Relaxed structures from a DFT study of these cases:
- N on Si's site with added H near the interface of HfO2 on Si(001)
- N on Si's site near the interface of HfO2 on Si(001)

They can include metastable forms and reference structures, such as a clean host or a free molecule. Learned potentials proposed many of the starting structures, and made any amorphous part.

A periodic cell (H5Hf39NO90Si103, charge +1, net moment 1 μB), relaxed in r2SCAN:
238
Lattice="10.8885 0 0 0 10.8885 0 -0.3885 -0.5417 31.6355" pbc="T T T"
O 1.306 9.297 0.161
O 1.106 4.053 0.333
Si 7.617 8.363 0.397
Si 0.146 10.436 0.397
Si 5.346 10.705 0.438
Si 2.368 3.029 0.555
Si 7.409 3.157 0.741
Si 5.802 4.955 0.72
Si 10.818 5.145 0.665
Si 2.381 8.183 0.69
Si 1.212 1.248 1.701
Si 9.311 9.447 1.703
Si 6.51 1.322 1.862
Si 3.943 4.082 1.919
Si 6.673 6.768 1.911
Si 3.906 9.483 1.885
Si 9.238 4.002 1.958
Si 1.118 6.705 1.956
Si 7.988 -0.05 3.109
Si 10.673 2.547 3.124
Si 2.519 -0.049 3.222
Si 5.26 8.105 3.23
Si 10.609 8.104 3.198
Si 5.173 2.639 3.286
Si 2.555 5.407 3.268
Si 7.984 5.436 3.351
Si 9.317 1.261 4.546
Si 1.14 3.96 4.484
Si 6.645 9.494 4.534
Si 3.849 1.294 4.641
Si 6.527 4.035 4.636
Si 3.886 6.777 4.61
Si 1.133 9.42 4.573
Si 9.363 6.779 4.666
Si 5.261 -0.067 5.925
Si 10.663 -0.102 5.912
Si 7.942 2.646 5.897
Si 2.442 2.657 5.935
Si 10.717 5.311 5.904
Si 5.145 5.411 6.032
Si 2.511 8.041 6.001
Si 7.964 8.139 5.951
Si 9.304 4.009 7.241
Si 1.122 1.267 7.265
Si 6.573 1.339 7.298
Si 6.604 6.775 7.297
Si 9.364 9.437 7.323
Si 3.887 9.47 7.282
Si 3.631 4.099 7.369
Si 1.239 6.496 7.361
N 2.261 5.123 8.388
Si 2.541 -0.036 8.613
Si 10.697 2.686 8.58
Si 8.001 5.418 8.604
Si 5.306 8.188 8.641
Si 8.012 -0.005 8.665
Si 5.172 2.749 8.665
Si 10.774 8.025 8.669
H 2.873 5.732 8.989
Si 1.25 4.114 9.769
Si 3.882 1.31 10.002
Si 9.381 1.372 10.01
Si 6.639 4.09 9.963
Si 9.34 6.752 10.016
Si 1.219 9.484 9.978
Si 6.642 9.534 10.032
Si 4.153 6.997 10.252
Si -0.115 0.003 11.317
Si 2.569 2.769 11.283
Si 8.024 2.768 11.323
Si -0.076 5.437 11.29
Si 5.247 -0.011 11.381
Si 5.369 5.413 11.426
Si 7.967 8.111 11.36
Si 2.575 8.216 11.416
Si 6.601 1.453 12.623
Si 9.375 9.517 12.582
Si 1.212 1.395 12.723
Si 3.945 4.06 12.71
Si 9.431 4.081 12.72
Si 1.264 6.779 12.71
Si 6.678 6.765 12.835
Si 3.914 9.54 12.818
Si 8.004 0.065 13.803
Si 10.707 8.161 13.943
Si 5.284 2.72 14.119
Si -0.107 2.754 14.14
Si 2.664 5.435 14.091
Si 5.243 8.11 14.146
Si 2.559 0.046 14.168
Si 8.071 5.39 14.182
Si 6.703 9.619 15.153
Si 9.262 1.346 15.285
Si 9.502 6.791 15.417
Si 1.139 9.458 15.392
Si 1.326 4.116 15.508
Si 3.981 1.338 15.562
Si 6.628 4.051 15.574
Si 3.946 6.75 15.629
Si 8.128 8.361 16.431
Si 10.345 -0.266 16.546
Si 2.013 7.665 16.638
Si 5.566 0.007 16.747
Si 0.372 5.899 16.722
Si 7.7 2.318 16.77
Si 2.928 2.987 16.888
Si 5.172 5.23 17.089
O 9.2 9.504 17.182
O 6.653 1.135 17.306
O 6.987 7.669 17.315
O 4.054 4.048 17.53
O 10.609 0.443 18.005
H 8.398 2.868 17.958
H 2.207 8.116 18.034
O 5.012 9.913 17.95
O 0.021 5.443 18.228
O 2.372 2.346 18.282
O 5.756 5.77 18.519
Hf 5.989 8.009 19.039
Hf 9.246 10.241 19.299
O 7.735 8.991 19.395
Hf 1.013 1.41 19.459
O 1.681 10.303 19.53
O 3.919 7.891 19.567
Hf 3.683 10.003 19.7
O 10.587 2.849 19.772
O 8.592 6.157 19.836
O 8.095 0.903 19.868
O 4.343 1.063 19.928
O 5.988 3.021 20.02
Hf 10.129 4.868 19.965
Hf 3.957 3.171 20.219
O 10.128 8.751 20.294
Hf 6.843 4.96 20.443
O 2.491 4.558 20.484
O 5.501 9.722 20.608
O 8.519 3.784 20.654
O 6.533 7.133 20.741
O 10.498 0.387 20.772
Hf 6.26 0.889 20.767
O 4.826 5.062 21.048
O 2.099 1.972 21.068
Hf 3.343 6.617 21.133
Hf 8.4 7.859 21.168
Hf 9.218 2.015 21.375
O 0.356 5.283 21.542
Hf 0.867 9.583 21.472
O 1.529 7.65 21.577
O 2.959 10.073 21.627
O 7.631 9.906 21.881
O 7.317 1.942 22.173
O 4.065 2.877 22.244
Hf 1.668 3.813 22.285
O 4.429 7.67 22.32
O 9.146 6.355 22.41
O 6.911 4.95 22.489
O 5.253 0.465 22.639
O -0.216 2.827 22.554
Hf 3.208 0.867 22.745
Hf 5.708 9.112 22.749
O 10.187 8.741 22.841
O 3.045 5.436 22.933
Hf 0.168 6.77 23
Hf 5.031 4.529 23.224
O 7.426 7.971 23.243
O 1.08 -0.245 23.258
O 9.227 0.776 23.396
O 2.047 2.26 23.68
Hf 8.628 9.762 23.717
Hf 7.844 6.016 24.014
Hf 0.216 1.48 24.086
Hf 6.792 1.492 24.085
O 0.868 5.041 24.058
O 1.641 7.727 24.348
O 6.021 3.259 24.401
O 6.679 10.358 24.436
O 3.306 -0.256 24.489
O 5.732 5.996 24.511
O 4.974 8.59 24.749
O 9.938 6.657 24.836
Hf 2.623 5.986 24.949
O 3.673 4.232 25.09
O 8.548 4.423 25.211
Hf 1.664 9.576 25.265
O 0.253 2.858 25.544
O 5.122 1.346 25.574
O 8.873 9.615 25.706
O 0.729 0.397 25.795
O 7.997 1.51 25.764
Hf 10.516 4.799 25.765
O 7.653 7.045 25.843
Hf 4.798 10.278 25.884
Hf 5.674 7.255 26.096
Hf 4.368 2.985 26.415
O 1.412 5.645 26.547
O 3.66 6.827 26.493
Hf 9.412 7.767 26.571
O 0.356 8.703 26.74
Hf 7.788 3.287 26.835
O 3.066 9.482 26.78
O 5.923 4.178 26.906
O 6.237 9.199 27.049
Hf 8.013 -0.136 27.308
Hf 0.475 1.82 27.362
O 2.504 2.688 27.352
O 9.765 3.373 27.357
O 9.896 5.985 27.511
O 4.499 0.329 27.932
O 9.823 0.486 27.87
O 7.094 1.698 28.014
Hf 2.32 6.653 28.115
O 6.115 6.728 28.112
O 8.896 8.887 28.219
O 1.437 0.212 28.555
O 7.819 4.322 28.74
O 3.667 5.283 28.685
Hf -0.065 9.711 28.688
O 4.725 2.947 28.795
Hf 3.129 9.923 28.79
Hf 5.851 4.886 28.884
Hf 10.076 4.612 29.018
O 1.655 8.453 29.004
O 0.523 2.969 29.095
O 6.945 -0.447 29.197
Hf 2.499 3.613 29.163
O 1.191 5.358 29.198
Hf 6.383 8.475 29.168
Hf 5.639 1.159 29.276
O 4.409 8.468 29.268
O 7.475 7.346 30.509
O 10.204 10.218 30.523
O 4.437 -0.017 30.669
O 2.736 2.42 30.758
O 5.349 4.868 30.809
H 7.261 2.271 30.906
O 9.74 5.069 30.926
H 2.667 6.968 31.181
O 6.083 9.015 31.626

A periodic cell (H5Hf39NO90Si103, charge +1, net moment 1 μB), relaxed in r2SCAN:
238
Lattice="10.8885 0 0 0 10.8885 0 -0.3885 -0.5417 31.6355" pbc="T T T"
O 6.627 9.628 0.026
O 1.488 9.425 0.177
O 1.308 4.217 0.261
Si 7.76 8.418 0.399
Si 0.266 10.495 0.424
Si 2.484 3.1 0.544
Si 5.55 10.801 0.525
Si 0.072 5.223 0.655
Si 2.543 8.293 0.722
Si 7.592 3.207 0.798
Si 5.966 4.992 0.761
Si 1.32 1.364 1.694
Si 9.454 9.472 1.738
Si 4.08 4.122 1.921
Si 6.871 6.815 1.936
Si 4.071 9.59 1.924
Si 6.699 1.385 1.952
Si 9.439 4.057 1.99
Si 1.262 6.789 1.954
Si 8.159 -0.011 3.16
Si 2.676 0.128 3.2
Si 10.839 2.62 3.209
Si 5.43 8.162 3.222
Si 10.77 8.159 3.243
Si 5.321 2.712 3.315
Si 2.683 5.46 3.27
Si 8.242 5.512 3.388
Si 1.275 9.615 4.482
Si 9.463 1.305 4.598
Si 1.305 4.038 4.583
Si 6.73 4.109 4.586
Si 4.039 6.843 4.572
Si 6.795 9.533 4.557
Si 3.973 1.433 4.714
Si 9.624 6.804 4.798
Si 2.693 8.291 5.798
Si 5.389 -0.006 5.918
Si 8.047 2.678 5.903
Si 5.379 5.481 5.939
Si -0.074 -0.042 5.969
Si 8.137 8.177 5.963
Si 2.63 2.831 6.096
Si 0.086 5.321 6.156
H 1.782 7.451 6.639
Si 1.219 1.38 7.32
Si 6.69 1.352 7.301
Si 9.371 4.011 7.272
Si 6.737 6.839 7.275
Si 3.991 9.561 7.253
Si 3.944 4.372 7.433
Si 9.537 9.405 7.362
Si 1.333 5.829 8.241
N 3.124 5.685 8.374
Si 2.581 -0.027 8.62
Si 8.04 5.416 8.625
Si 5.304 8.149 8.594
Si 8.038 -0.105 8.66
Si 10.621 2.609 8.667
Si 5.274 2.756 8.651
Si -0.006 7.908 8.762
Si 3.91 6.633 9.699
Si 9.323 1.27 10.035
Si 3.859 1.387 9.976
Si 0.91 4.138 9.954
Si 6.687 4.065 9.983
Si 1.243 9.471 9.98
Si 6.572 9.507 10.003
Si 9.299 6.766 10.078
Si 2.571 7.993 11.223
Si -0.134 -0.056 11.331
Si 5.177 -0.022 11.349
Si 2.453 2.788 11.271
Si 5.24 5.382 11.27
Si 7.998 2.701 11.36
Si 7.88 8.109 11.37
Si 10.574 5.386 11.489
Si 6.531 1.406 12.618
Si 9.324 9.481 12.58
Si 1.159 1.363 12.713
Si 3.883 4.044 12.654
Si 1.202 6.738 12.678
Si 6.535 6.719 12.749
Si 3.845 9.405 12.681
Si 9.279 4.011 12.845
Si 7.953 0.03 13.814
Si 10.658 8.122 13.936
Si 2.501 -0.06 14.088
Si 5.207 2.69 14.094
Si 2.607 5.4 14.07
Si 5.166 8.068 14.121
Si -0.165 2.695 14.171
Si 7.895 5.356 14.194
Si 6.63 9.572 15.128
Si 9.192 1.311 15.308
Si 9.407 6.745 15.369
Si 1.074 9.425 15.383
Si 3.907 1.272 15.493
Si 1.267 4.081 15.484
Si 6.512 4.013 15.588
Si 3.864 6.715 15.618
Si 8.064 8.325 16.43
Si 10.28 10.585 16.549
Si 1.929 7.625 16.63
Si 5.495 -0.034 16.729
Si 0.283 5.857 16.696
Si 7.615 2.29 16.777
Si 2.854 2.928 16.859
Si 5.073 5.185 17.1
O 9.138 9.459 17.178
O 6.572 1.096 17.294
O 6.928 7.63 17.315
O 3.966 3.986 17.533
O 4.94 9.88 17.934
O 10.546 0.397 18.012
H 8.295 2.845 17.973
H 2.117 8.054 18.034
O 2.28 2.261 18.226
O -0.064 5.402 18.202
O 5.666 5.739 18.519
Hf 5.924 7.982 19.036
Hf 9.187 10.211 19.302
O 7.674 8.965 19.389
Hf 0.954 1.378 19.458
O 1.624 10.271 19.534
O 3.858 7.872 19.563
Hf 3.628 9.986 19.697
O 10.533 2.823 19.767
O 8.535 6.133 19.834
O 8.044 0.882 19.861
O 4.296 1.044 19.919
O 5.942 3.001 20.015
Hf 10.072 4.842 19.957
Hf 3.916 3.151 20.23
O 10.07 8.723 20.297
Hf 6.791 4.935 20.444
O 2.445 4.538 20.475
O 5.446 9.697 20.598
O 8.469 3.763 20.653
O 6.474 7.108 20.734
O 10.443 0.359 20.776
Hf 6.212 0.861 20.766
O 2.056 1.958 21.054
O 4.778 5.04 21.054
Hf 3.293 6.597 21.129
Hf 8.341 7.833 21.163
Hf 9.168 1.992 21.374
O 0.304 5.266 21.529
Hf 0.816 9.561 21.472
O 1.481 7.63 21.572
O 2.909 10.058 21.626
O 7.574 9.894 21.875
O 7.267 1.925 22.166
O 4.028 2.855 22.248
Hf 1.614 3.798 22.277
O 4.377 7.655 22.317
O 9.097 6.343 22.409
O -0.265 2.81 22.548
O 6.867 4.94 22.487
O 5.207 0.441 22.632
Hf 3.164 0.852 22.743
Hf 5.653 9.096 22.749
O 10.144 8.73 22.843
O 2.999 5.415 22.926
Hf 0.119 6.753 22.994
Hf 4.989 4.518 23.229
O 7.377 7.962 23.239
O 1.037 -0.267 23.264
O 9.181 0.761 23.386
O 1.996 2.246 23.667
Hf 8.581 9.747 23.709
O 0.823 5.029 24.047
Hf 7.795 6.006 24.017
Hf 0.169 1.468 24.087
Hf 6.763 1.493 24.087
O 1.605 7.713 24.338
O 5.997 3.259 24.399
O 6.631 10.357 24.443
O 3.274 -0.259 24.488
O 5.686 5.994 24.51
O 4.938 8.575 24.748
O 9.896 6.653 24.832
Hf 2.588 5.972 24.939
O 3.638 4.218 25.088
O 8.514 4.418 25.195
Hf 1.623 9.567 25.24
O 0.215 2.849 25.536
O 5.1 1.351 25.578
O 7.979 1.521 25.749
O 8.838 9.611 25.694
O 0.701 0.392 25.792
Hf 10.474 4.79 25.76
O 7.611 7.029 25.855
Hf 4.791 10.277 25.867
Hf 5.636 7.249 26.114
Hf 4.348 2.99 26.431
O 1.373 5.619 26.527
O 3.623 6.796 26.5
Hf 9.379 7.766 26.566
O 0.324 8.7 26.723
O 3.052 9.443 26.748
Hf 7.752 3.306 26.835
O 5.896 4.218 26.893
O 6.201 9.201 27.044
Hf 7.99 -0.109 27.289
O 9.736 3.376 27.35
Hf 0.449 1.823 27.36
O 2.469 2.697 27.356
O 9.867 5.986 27.507
O 4.455 0.34 27.932
O 9.8 0.484 27.874
O 7.083 1.728 27.997
Hf 2.251 6.617 28.101
O 6.049 6.765 28.151
O 8.871 8.89 28.215
O 1.409 0.202 28.539
O 7.794 4.35 28.732
O 3.623 5.3 28.744
Hf -0.103 9.709 28.693
Hf 3.082 9.892 28.705
O 4.706 2.974 28.758
Hf 5.813 4.904 28.892
Hf 10.025 4.61 29.025
O 1.631 8.422 28.968
O 0.48 2.953 29.104
O 6.952 -0.409 29.152
Hf 2.455 3.608 29.176
O 1.137 5.343 29.18
Hf 6.412 8.515 29.195
Hf 5.61 1.177 29.265
O 4.451 8.626 29.387
O 7.562 7.403 30.501
O 10.254 10.201 30.55
O 2.797 2.4 30.726
O 4.672 0.179 30.822
O 5.462 4.875 30.839
O 9.786 5.092 30.943
H 7.431 2.304 30.972
H 2.824 7.08 31.208

A periodic cell (H5Hf39NO90Si103, charge +2), relaxed in r2SCAN:
238
Lattice="10.8885 0 0 0 10.8885 0 -0.3885 -0.5417 31.6355" pbc="T T T"
O 6.593 9.621 0.063
O 1.414 9.365 0.166
O 1.222 4.117 0.342
Si 7.707 8.404 0.405
Si 0.218 10.464 0.4
Si 5.5 10.787 0.517
Si 2.448 3.048 0.557
Si 5.921 4.96 0.734
Si 0.022 5.185 0.657
Si 2.477 8.232 0.676
Si 7.547 3.177 0.769
Si 1.287 1.286 1.718
Si 9.408 9.466 1.733
Si 6.662 1.364 1.935
Si 4.046 4.095 1.916
Si 6.782 6.791 1.925
Si 4.013 9.518 1.882
Si 9.366 4.033 1.984
Si 1.211 6.756 1.954
Si 2.594 -0.044 3.206
Si 8.11 -0.024 3.162
Si 10.79 2.601 3.174
Si 5.341 8.123 3.233
Si 10.706 8.137 3.228
Si 5.28 2.671 3.299
Si 2.65 5.437 3.253
Si 8.155 5.501 3.349
Si 1.261 4.026 4.533
Si 6.74 9.495 4.537
Si 3.964 1.279 4.609
Si 9.448 1.287 4.579
Si 6.72 4.037 4.575
Si 3.96 6.798 4.618
Si 1.226 9.456 4.604
Si 9.509 6.806 4.74
Si 5.354 -0.066 5.925
Si 2.551 2.645 5.914
Si 8.076 2.672 5.922
Si 5.364 5.456 5.923
Si 10.77 -0.05 5.965
Si -0.002 5.373 6.035
Si 2.59 8.083 6.032
Si 8.046 8.164 5.971
Si 4.243 3.764 7.009
Si 1.215 1.337 7.319
Si 6.731 1.282 7.27
Si 9.401 4.061 7.28
Si 6.677 6.805 7.317
Si 3.95 9.512 7.284
Si 9.409 9.494 7.331
Si 1.306 6.7 7.557
H 2.906 5.09 8.373
Si 2.583 -0.019 8.637
Si -0.081 2.797 8.644
Si 8.048 5.44 8.629
Si 5.195 8.079 8.642
Si 8.042 -0.043 8.702
Si 5.363 2.639 8.674
Si 10.736 8.137 8.727
N 2.311 5.695 8.963
Si 3.898 1.344 10.006
Si 9.411 1.418 10.017
Si 6.672 4.109 9.971
Si 1.269 4.295 9.976
Si 3.708 6.719 9.969
Si 6.568 9.475 10.027
Si 1.21 9.551 10.015
Si 9.337 6.792 10.057
Si 2.577 2.795 11.329
Si 8.021 2.778 11.345
Si 5.208 5.392 11.304
Si -0.137 0.041 11.351
Si 5.225 -0.014 11.384
Si 10.721 5.474 11.423
Si 7.919 8.119 11.379
Si 2.523 8.176 11.379
Si 6.581 1.452 12.62
Si 9.338 9.534 12.584
Si 1.191 1.414 12.741
Si 3.937 4.059 12.748
Si 9.363 4.082 12.786
Si 1.223 6.812 12.764
Si 6.55 6.752 12.753
Si 3.879 9.506 12.78
Si 7.974 0.073 13.816
Si 10.656 8.193 13.969
Si 2.528 0.022 14.148
Si 5.272 2.712 14.136
Si 2.633 5.443 14.108
Si 5.192 8.104 14.141
Si -0.137 2.76 14.166
Si 7.953 5.396 14.163
Si 6.659 9.615 15.139
Si 9.227 1.352 15.299
Si 9.425 6.792 15.387
Si 1.103 9.47 15.409
Si 3.946 1.325 15.545
Si 1.292 4.119 15.514
Si 6.584 4.05 15.6
Si 3.901 6.754 15.648
Si 8.077 8.362 16.434
Si 10.302 -0.264 16.554
Si 1.953 7.66 16.644
Si 5.525 0 16.743
Si 0.303 5.896 16.704
Si 7.665 2.317 16.79
Si 2.886 2.975 16.883
Si 5.121 5.224 17.102
O 9.157 9.499 17.175
O 6.613 1.128 17.297
O 6.932 7.668 17.307
O 4.007 4.035 17.531
O 4.966 9.908 17.94
O 10.558 0.441 18.011
H 8.358 2.854 17.985
H 2.13 8.094 18.047
O -0.048 5.436 18.205
O 2.323 2.317 18.261
O 5.709 5.766 18.525
Hf 5.945 8.004 19.045
Hf 9.205 10.233 19.301
O 7.696 8.981 19.388
Hf 0.972 1.401 19.46
O 1.636 10.291 19.521
O 3.873 7.883 19.557
Hf 3.638 9.996 19.693
O 10.549 2.843 19.767
O 8.545 6.151 19.828
O 8.056 0.896 19.862
O 4.305 1.054 19.922
O 5.952 3.015 20.005
Hf 10.082 4.86 19.955
Hf 3.926 3.162 20.22
O 10.091 8.739 20.285
Hf 6.803 4.951 20.441
O 2.454 4.547 20.474
O 8.479 3.777 20.646
O 5.46 9.708 20.594
O 6.491 7.131 20.748
O 10.458 0.378 20.773
Hf 6.221 0.875 20.761
O 4.788 5.051 21.046
O 2.066 1.966 21.06
Hf 3.299 6.603 21.122
Hf 8.365 7.847 21.163
Hf 9.176 2.009 21.37
O 0.315 5.274 21.527
Hf 0.825 9.568 21.462
O 1.487 7.638 21.568
O 2.915 10.068 21.619
O 7.587 9.897 21.874
O 7.274 1.939 22.16
O 4.043 2.858 22.241
Hf 1.623 3.803 22.274
O 4.379 7.662 22.309
O 9.103 6.341 22.402
O -0.257 2.818 22.548
O 6.873 4.94 22.485
O 5.221 0.446 22.63
Hf 3.179 0.86 22.735
Hf 5.668 9.091 22.735
O 10.14 8.728 22.828
O 3.007 5.42 22.922
Hf 0.124 6.757 22.989
Hf 4.997 4.517 23.221
O 7.39 7.965 23.246
O 1.033 -0.275 23.264
O 9.183 0.769 23.385
O 2.006 2.245 23.665
Hf 8.589 9.752 23.707
O 0.828 5.029 24.042
Hf 7.799 6.008 24.008
Hf 0.177 1.468 24.077
Hf 6.763 1.492 24.074
O 1.603 7.709 24.335
O 6.007 3.261 24.404
O 6.634 10.357 24.444
O 3.274 -0.265 24.477
O 5.687 5.992 24.503
O 4.942 8.57 24.735
O 9.897 6.65 24.827
Hf 2.589 5.968 24.931
O 3.637 4.213 25.076
O 8.514 4.414 25.191
Hf 1.622 9.567 25.222
O 0.214 2.845 25.532
O 5.091 1.347 25.557
O 7.974 1.512 25.748
Hf 10.474 4.784 25.748
O 8.837 9.603 25.694
O 0.7 0.389 25.787
Hf 4.795 10.273 25.846
O 7.609 7.017 25.857
Hf 5.631 7.243 26.099
Hf 4.339 2.98 26.412
O 1.373 5.605 26.523
O 3.62 6.79 26.496
Hf 9.375 7.756 26.558
O 0.319 8.699 26.723
O 3.053 9.429 26.729
Hf 7.746 3.296 26.818
O 5.884 4.201 26.893
O 6.2 9.193 27.039
Hf 7.985 -0.117 27.282
Hf 0.443 1.813 27.349
O 2.465 2.684 27.344
O 9.728 3.363 27.345
O 9.872 5.975 27.503
O 4.452 0.33 27.914
O 9.797 0.471 27.866
O 7.074 1.72 27.994
Hf 2.242 6.601 28.09
O 6.039 6.752 28.14
O 8.864 8.875 28.214
O 1.407 0.19 28.535
O 7.787 4.342 28.728
O 3.617 5.286 28.728
Hf -0.107 9.696 28.672
Hf 3.076 9.879 28.675
O 4.691 2.958 28.769
Hf 5.808 4.892 28.874
Hf 10.022 4.594 29.008
O 1.631 8.408 28.965
O 0.48 2.943 29.097
O 6.947 -0.421 29.155
Hf 5.602 1.161 29.249
Hf 2.458 3.592 29.16
O 1.137 5.325 29.189
Hf 6.406 8.504 29.166
O 4.455 8.633 29.392
O 7.523 7.39 30.515
O 10.226 10.202 30.535
O 2.756 2.396 30.741
O 4.646 0.181 30.824
O 5.417 4.861 30.826
O 9.766 5.057 30.941
H 7.426 2.277 30.954
H 2.741 7.011 31.162

A periodic cell (H5Hf39NO90Si103, charge +2), relaxed in r2SCAN:
238
Lattice="10.8885 0 0 0 10.8885 0 -0.3885 -0.5417 31.6355" pbc="T T T"
O 6.486 9.575 0.015
O 1.316 9.313 0.167
O 1.108 4.063 0.343
Si 7.624 8.376 0.4
Si 0.149 10.445 0.394
Si 5.358 10.722 0.443
Si 2.369 3.038 0.556
Si 7.419 3.167 0.743
Si 5.809 4.963 0.719
Si 10.818 5.154 0.662
Si 2.39 8.196 0.688
Si 1.212 1.259 1.701
Si 9.318 9.458 1.705
Si 6.518 1.337 1.869
Si 3.948 4.092 1.916
Si 6.678 6.777 1.911
Si 3.913 9.499 1.884
Si 9.242 4.014 1.963
Si 1.121 6.718 1.95
Si 7.996 -0.036 3.107
Si 10.678 2.56 3.125
Si 2.522 -0.035 3.219
Si 5.263 8.116 3.225
Si 10.614 8.114 3.194
Si 5.178 2.654 3.286
Si 2.558 5.419 3.261
Si 7.989 5.448 3.352
Si 9.321 1.274 4.544
Si 1.146 3.976 4.481
Si 6.649 9.507 4.526
Si 3.85 1.312 4.637
Si 6.532 4.046 4.636
Si 3.889 6.79 4.604
Si 1.135 9.433 4.567
Si 9.37 6.791 4.664
Si 5.265 -0.052 5.912
Si 10.666 -0.089 5.907
Si 2.446 2.676 5.935
Si 7.946 2.655 5.897
Si 10.724 5.325 5.904
Si 7.968 8.154 5.941
Si 5.148 5.425 6.026
Si 2.512 8.052 5.993
Si 9.309 4.02 7.236
Si 1.123 1.282 7.256
Si 6.572 1.348 7.293
Si 6.622 6.776 7.285
Si 9.367 9.447 7.314
Si 3.877 9.498 7.265
Si 3.644 4.113 7.372
Si 1.24 6.518 7.362
N 2.277 5.149 8.422
Si 2.542 -0.013 8.606
Si 10.696 2.695 8.573
Si 8.012 5.431 8.603
Si 5.303 8.202 8.597
Si 8.006 -0.006 8.65
Si 5.176 2.758 8.665
Si 10.769 8.039 8.668
H 2.878 5.749 9.011
Si 1.244 4.119 9.774
Si 3.88 1.325 10
Si 9.372 1.378 10.007
Si 6.648 4.103 9.951
Si 9.342 6.763 10.018
Si 1.212 9.509 9.959
Si 6.64 9.541 10.058
Si 4.286 7.144 10.36
Si -0.121 0.014 11.314
Si 2.565 2.775 11.287
Si 8.017 2.774 11.319
Si -0.086 5.436 11.294
Si 5.239 0.003 11.38
Si 5.37 5.411 11.427
Si 7.971 8.118 11.372
Si 2.539 8.221 11.406
Si 6.603 1.457 12.623
Si 9.382 9.525 12.587
Si 1.209 1.392 12.72
Si 3.932 4.067 12.716
Si 9.427 4.072 12.72
Si 1.258 6.766 12.719
Si 3.931 9.533 12.812
Si 6.69 6.787 12.86
Si 8.001 0.068 13.807
Si 10.706 8.162 13.945
Si -0.113 2.744 14.14
Si 5.282 2.722 14.114
Si 2.661 5.438 14.102
Si 2.543 0.032 14.162
Si 8.066 5.378 14.187
Si 5.237 8.108 14.165
Si 6.702 9.621 15.155
Si 9.257 1.344 15.292
Si 9.498 6.791 15.416
Si 1.133 9.451 15.401
Si 3.977 1.327 15.537
Si 1.316 4.11 15.499
Si 6.62 4.047 15.576
Si 3.937 6.75 15.641
Si 8.118 8.356 16.44
Si 10.337 -0.27 16.553
Si 5.556 0.006 16.748
Si 0.362 5.89 16.724
Si 2.001 7.657 16.651
Si 7.692 2.317 16.78
Si 2.911 2.973 16.875
Si 5.161 5.222 17.092
O 9.196 9.494 17.177
O 6.643 1.133 17.298
O 6.969 7.661 17.304
O 4.041 4.034 17.492
O 4.993 9.911 17.935
O 10.6 0.435 18.007
H 8.391 2.865 17.966
H 2.191 8.104 18.047
O 2.349 2.315 18.247
O 0.012 5.423 18.22
O 5.739 5.758 18.517
Hf 5.983 7.999 19.052
Hf 9.245 10.232 19.308
O 7.735 8.978 19.384
Hf 1.013 1.402 19.468
O 1.675 10.292 19.526
O 3.914 7.881 19.561
Hf 3.677 9.996 19.703
O 10.585 2.839 19.769
O 8.588 6.143 19.829
O 8.094 0.896 19.863
O 4.349 1.053 19.922
O 5.995 3.013 20.014
Hf 10.124 4.856 19.972
Hf 3.971 3.159 20.251
O 10.128 8.738 20.293
O 2.497 4.543 20.484
Hf 6.846 4.944 20.454
O 5.503 9.703 20.594
O 8.523 3.774 20.666
O 6.532 7.12 20.742
O 10.497 0.377 20.773
Hf 6.262 0.866 20.769
O 2.107 1.965 21.067
O 4.829 5.048 21.059
Hf 3.341 6.604 21.136
Hf 8.402 7.848 21.169
Hf 9.215 2.002 21.384
O 0.359 5.276 21.539
Hf 0.865 9.57 21.474
O 1.53 7.64 21.577
O 2.957 10.063 21.625
O 7.631 9.898 21.872
O 7.311 1.928 22.172
O 4.081 2.856 22.26
Hf 1.663 3.806 22.289
O 4.428 7.662 22.316
O 9.146 6.345 22.404
O 6.914 4.937 22.495
O 5.25 0.44 22.635
O -0.215 2.818 22.553
Hf 3.205 0.85 22.756
O 10.186 8.733 22.838
Hf 5.707 9.1 22.752
O 3.045 5.424 22.933
Hf 0.166 6.762 23
Hf 5.035 4.521 23.237
O 7.429 7.965 23.239
O 1.082 -0.254 23.257
O 9.229 0.768 23.388
O 2.045 2.252 23.678
Hf 8.627 9.756 23.716
Hf 7.846 6.011 24.015
Hf 0.216 1.471 24.088
Hf 6.788 1.486 24.087
O 0.866 5.032 24.055
O 1.638 7.717 24.347
O 6.035 3.258 24.415
O 6.682 10.35 24.436
O 3.303 -0.271 24.492
O 5.732 5.993 24.51
O 4.975 8.582 24.746
O 9.935 6.651 24.833
Hf 2.621 5.976 24.949
O 3.675 4.223 25.089
O 8.548 4.418 25.207
Hf 1.661 9.564 25.267
O 0.253 2.849 25.543
O 5.114 1.339 25.561
O 8.881 9.609 25.702
O 0.728 0.387 25.795
O 8 1.504 25.757
Hf 10.513 4.789 25.763
O 7.651 7.039 25.843
Hf 4.801 10.271 25.881
Hf 5.672 7.248 26.097
Hf 4.366 2.976 26.417
O 1.409 5.633 26.543
O 3.656 6.818 26.493
Hf 9.41 7.76 26.57
O 0.358 8.691 26.747
Hf 7.781 3.286 26.826
O 3.069 9.468 26.78
O 5.916 4.178 26.906
O 6.238 9.195 27.045
Hf 8.015 -0.136 27.3
Hf 0.473 1.814 27.363
O 2.5 2.684 27.351
O 9.759 3.366 27.353
O 9.894 5.977 27.508
O 4.495 0.329 27.924
O 9.823 0.478 27.87
O 7.089 1.697 28.002
Hf 2.305 6.643 28.11
O 6.111 6.727 28.114
O 8.892 8.88 28.217
O 1.435 0.205 28.555
O 7.814 4.32 28.736
O 3.658 5.285 28.691
Hf -0.066 9.704 28.686
O 4.721 2.947 28.796
Hf 3.128 9.914 28.779
Hf 5.845 4.884 28.88
Hf 10.066 4.604 29.014
O 1.659 8.445 29.006
O 0.517 2.963 29.095
O 6.949 -0.443 29.191
Hf 2.494 3.611 29.161
O 1.182 5.352 29.197
Hf 6.398 8.478 29.159
Hf 5.636 1.157 29.266
O 4.43 8.493 29.29
O 7.481 7.358 30.516
O 10.201 10.217 30.522
O 4.455 0.009 30.683
O 2.734 2.425 30.762
O 5.353 4.874 30.811
H 7.282 2.278 30.914
O 9.733 5.067 30.926
H 2.678 6.978 31.184
